Simulation summary

According to WC, the (112̄0) surface plane of trigonal Al₃SbAs₂ (P3m1, no. 156) (8.3 Å film) has an E_vac − E_CBM of 4.1 eV.
At the PBE+D3 level, the (010) surface plane of orthorhombic Hg₂ZnTe₃ (Imm2, no. 44) (13.8 Å film) shows an E_vac − E_VBM of 5.0 eV.